DFT results

At the r2SCAN+rVV10 level, CsNaSr2Ru6As6 (P4mm) shows a shear modulus of 21 GPa and a Young's modulus of 53 GPa.
At the r2SCAN meta-GGA level, Ti3TaC3N (Pm-3m) shows a shear modulus of 221 GPa and a Young's modulus of 529 GPa.
According to DFT-LDA, Zr2GeAsSeS (P-4m2) has a shear modulus of 62 GPa and a Young's modulus of 159 GPa.
At the r2SCAN meta-GGA level, YV31C32 (Pm-3m) shows a shear modulus of 215 GPa and a Young's modulus of 520 GPa.
At the r2SCAN meta-GGA level, ScZr3C3O (Amm2) shows a shear modulus of 160 GPa and a Young's modulus of 384 GPa.
At the r2SCAN+rVV10 level, ordered Na1.5Li1.5Sb (P-3m1) shows a shear modulus of 20 GPa and a Young's modulus of 48 GPa.
At the DFT (PBEsol) level, CuPdTe (P4/nmm) shows a shear modulus of 17 GPa and a Young's modulus of 49 GPa.
At the r2SCAN meta-GGA level, MgGa2SiN4 (Pmn2_1) shows a shear modulus of 113 GPa and a Young's modulus of 283 GPa.
According to r2SCAN+U, Ni8Nb15WO48 (P1) has a shear modulus of 77 GPa and a Young's modulus of 200 GPa.
At the r2SCAN+U+rVV10 level, WSiO5 (P4/n) shows a shear modulus of 64 GPa and a Young's modulus of 143 GPa.
At the r2SCAN meta-GGA level, CuNi14CoTh16N32 (I4) shows a shear modulus of 91 GPa and a Young's modulus of 234 GPa.
According to r2SCAN+rVV10, cesium monosilicide (I4_1/acd) has a shear modulus of 10 GPa and a Young's modulus of 25 GPa.
At the r2SCAN+rVV10 level, ordered Mg0.4Cd0.6Se (I-4m2) shows a shear modulus of 15 GPa and a Young's modulus of 42 GPa.
At the r2SCAN meta-GGA level, Sm6Ni16Si7 (Fm-3m) shows a shear modulus of 61 GPa and a Young's modulus of 159 GPa.
According to r2SCAN meta-GGA, Cs8Sn7TeI8O48 (P3) has a shear modulus of 21 GPa and a Young's modulus of 56 GPa.
At the r2SCAN meta-GGA level, YFe3GaB (P6/mmm) shows a shear modulus of 79 GPa and a Young's modulus of 196 GPa.